Simulation summary

Crystal & Space group & System & Method & Remark & Result \\
\hline
Ba4Cr2US9 & P321 & (11-20) surface, ending in 3 Ba over Ba2S5 and, on the other side, ending in 2 Ba over 2 Ba and 2 S & r2SCAN+rVV10 & - & averaged surface energy E_surf 0.62 J/m²; energy of filled surface states above the top of the valence band 0.20 eV; tensile surface stress averaged over both faces and all in-plane directions 0.4 N/m \\
zinc-blende InP & F-43m & S on P's site next to Se on P's site & HSE06 & - & magnetic moment (q = +2) 0 Bohr magnetons \\
InTa0.1Nb0.9O4 & P2/c & random-alloy phase & r²SCAN & - & average volume per atom 12.1 Å³ per atom \\
HfZrO4 & Pc & Sb migration by the interstitial mechanism, ordered ferroelectric, charge -1 & r²SCAN & In r2SCAN a form with the displaced host atom further from the guest, or the host further rearranged, lies up to 0.4 eV below the lowest compact form & Em along [0 0 1] 1.13 eV; diffusion barrier in the (0 1 0) plane (upper limit) 1.36 eV; upper bound on the 3D migration barrier 2.75 eV \\
ullmannite-type IrBiS & - & nitrogen dopant on a sulfur site (N_S) & r2SCAN with HSE06 band edges & - & number of unpaired electrons (q = +1) 0.00; number of unpaired electrons (q = 0) 1; number of unpaired electrons (q = -1) 0.00 \\
wurtzite AlN & - & complex formed by a germanium dopant on an aluminum site and a magnesium dopant on an aluminum site (Ge_Al–Mg_Al) & r²SCAN & - & E_bind for Ge_Al^{+} + Mg_Al^{0} → (Ge_Al–Mg_Al)^{+} (energy cost of separating the pair) 0.14 eV; E_bind for Ge_Al^{+} + Mg_Al^{-} → (Ge_Al–Mg_Al)^{0} (energy cost of separating the pair) 0.59 eV; E_bind for Ge_Al^{-} + Mg_Al^{-} → (Ge_Al–Mg_Al)^{2-} (energy cost of separating the pair) -0.29 eV \\
Hf2ON2 & I4/mmm & interstitial hafnium (Hf_i) & r2SCAN with HSE06 band edges & further charges may be stable & (+/0) charge transition level below the CBM 0.04 eV \\
yttrium tantalum nitride Y4TaN5 & I4 & (101) surface plane, top layer N, then Y & r²SCAN & - & workfunction 2.07 eV \\
intermetallic Pd2MnSn & Fm-3m & - & r²SCAN & - & magnitude of ms(Mn) with SOC 4.20 Bohr magnetons; net spin magnetic moment including spin–orbit interaction 4.36 μB per formula unit \\
InAlP2 & I-42d & P on Al's site, in the growth that favours it most & r2SCAN with HSE06 band edges & - & defect formation energy at mid-gap 1.70 eV \\
scandium rhodium carbide Sc3RhC4 & C2/m & (110) surface plane, top layer C, then Sc, C and Sc & r²SCAN & - & half the trace of the surface stress tensor (tensile positive) 1.1 N/m \\
inverse trirutile Cr2WO6 & P42/mnm & (110) surface, ending in O (out of 3 O) over 2 O (out of 3 O) and Cr4W2O6, from the bulk band edges & r2SCAN+U & - & ionization potential 7.06 eV \\
HgCd2SeS2 & Cmc21 & (110) surface, ending in HgCdSeS over Cd2S2 & r2SCAN+rVV10 & - & specific surface energy 0.40 J/m² \\
(010) C6H12Cl2GeSe2 surface & Cmc21 & top layer H, then GeCSe2, from the bulk band edges & r2SCAN+rVV10 & - & EA 1.94 eV \\
Bi0.733Sb1.267Te3 & R-3m & random-alloy phase & HSE06 & - & calculated energy gap 0.56 eV \\
BaTiV2O8 & P-3m1 & neutral V vacancy, V-rich & r²SCAN & - & defect formation energy without geometry optimisation 16.92 eV; change in total magnetic moment 1 Bohr magnetons \\